Simulation summary

a regular Si-Si bond with added 2 Cl near the interface of nitrided SiO2 on Si(001), 1.2 Å into the Si from interface 1 | HISS (remark: one site in one model; includes a wider rearrangement of the stack; the defect moves or rebonds away from this site; not checked against measurements) | energy released on binding 2 free Cl atoms, E_F = E_VBM of Si: 3.54 eV